{"compound": "InGaPAs", "space_group": "Pmm2", "system": "-1.2% uniaxial strain along [001]", "method": "vdW-DF-C09", "computed direct band gap [eV]": 0.243}
{"compound": "SrCu2O4", "space_group": "I41/a", "method": "AM05", "computed direct band gap [eV]": 0.657}